La-substituted In2O3 (Ia-3, 1.56% of In atoms replaced, dopant density 4.8×10²⁰ cm⁻³), neutral dopant in a periodic supercell, site coordinated by 6 O, undoped r2SCAN lattice parameters, site symmetry 2, without SOC; r2SCAN (remark: the same calculation in HSE06 missed its lab check; another form is close in energy, and other methods may prefer it); calculated change in the band gap on doping (between the host-like band edges): 0.068 eV
h-BN in P63/mmc, C on B's site next to Si on B's site, at the measured lattice, charge +1, spin 1/2, about C1 symmetry; PBEsol on HSE06 geometries; net spin on all the B atoms: 0.10 electrons; net spin on all the C atoms: 0.04 electrons; net spin on all the N atoms: 0.32 electrons; net spin on all the Si atoms: 0.53 electrons
tantalum carbide in Fm-3m, cubic, iodine interstitial migration, resting configuration: I substitutes for C and expels it, in 1 bar HI + 1 bar H2, ideal dilute solution without compound formation; RPBE + harmonic transition-state theory on rescaled r2SCAN geometries and vibrations (remark: not checked against measurements; the small cell strains the interstitial, raising its energy; the small cell strains the saddle, raising its energy; a lower path may have been missed); log10 of the permeability in atoms/(m s) (100 °C): -241.8; log10 of the permeability in atoms/(m s) (400 °C): -126.5; log10 of the permeability in atoms/(m s) (800 °C): -73.0
zirconium silicate in I4_1/amd, tetragonal, V_Zr-H_i associate, charge -1, C1 symmetry, atom: the defect's H, with 1 O as neighbours; r2SCAN; single-atom (Einstein) wavenumber (stiffest axis, with all other atoms held): 3422 cm-1; single-atom (Einstein) wavenumber (middle axis, with all other atoms held): 862 cm-1; single-atom (Einstein) wavenumber (softest axis, with all other atoms held): 570 cm-1
bixbyite indium(III) oxide in Ia-3, cubic, N_i defect, charge +2, spin 1/2, about C1 symmetry, nucleus: In with 6 O at 2.09 to 2.27 Å, 2.6 Å from the atom with the most spin; r2SCAN on HSE06 geometries (remark: the isotropic part lacks core polarization); isotropic ¹¹⁵In hyperfine coupling a: 104 MHz; axial ¹¹⁵In hyperfine coupling b (A∥ = a + 2b): 3.24 MHz
CH3OH* on Mo(110) at an EtCp precoverage of 2.3 nm⁻², slab cell with a surface area of 1.75 nm²; optB88-vdW//rev-vdW-DF2 (remark: the same calculation in rev-vdW-DF2 missed its lab check on clean surfaces; the clean surface's cell may differ in width; it binds differently on the clean surface); change in adsorption energy from the clean surface (positive if weaker): 0.31 eV
rhombohedral LAO, Hf_Al-Sr_La associate, charge 0, atom: Sr with 12 O at 2.54 to 3.00 Å and 2 Al at 3.18 to 3.24 Å, part of the defect; r2SCAN; Bader charge of Sr (ground state): 1.60 e
3C-silicon carbide in F-43m, cubic, B_Si-V_Si associate, 3C polytype, charge -1, spin 1, about Cs symmetry, nucleus: Si with 4 C at 1.84 to 1.90 Å, 3.73 Å from the atom with the most spin, mean of 2 alike; PBEsol on HSE06 geometries (remark: the ground state is unsure; may be spin-contaminated); net spin on the atom (in its Voronoi cell): 0.013 electrons
m-hafnia, F_O-Lu_Hf associate, charge +1, spin 1/2, on the O site with 3 Hf at a mean 2.08 Å, about C1 symmetry, nucleus: Lu with 6 O at 2.14 to 2.38 Å and 1 F at 2.22 Å, part of the defect, 2.38 Å from the atom with the most spin; r2SCAN on HSE06 geometries; net spin on the atom (in its Voronoi cell): 0.010 electrons
gaseous SiMe3Br, name: bromotrimethylsilane; binary-encounter-Bethe (BEB) theory on Hartree-Fock orbitals with an ωB97M-V threshold (remark: this method missed its lab check); peak total electron-impact ionization cross section: 15.9 Å²
pristine Cu(111), Si atom (bonded to 3 F, and to Cu of the surface) of intact adsorbed SiF3, surface coverage 1.14 nm⁻²; r2SCAN+rVV10; shortest bond length Si-F: 1.59 Å; longest bond length Si-F: 1.60 Å; bond length Si-Cu (to the surface): 2.26 Å; height above the adsorbate-free surface's top heavy atom: 2.2 Å
single C atom inserted into amorphous Mo2C, averaged over structural models, excluding tunneling; RPBE + harmonic transition-state theory on rescaled r2SCAN geometries and vibrations (remark: not checked against measurements; a most stable site has a host atom moved to another place, and a lower one may have been missed; mostly host atoms move at a saddle, so the prefactor is poor; exchange with the host's own atoms wasn't searched, and may be easier; for H in metallic glasses such barriers are mostly above the measured ones; a learned potential made the glass; may be off by several orders of magnitude); log10 of the diffusivity in m²/s (25 °C): -49.1; log10 of the diffusivity in m²/s (100 °C): -40.5; log10 of the diffusivity in m²/s (400 °C): -25.4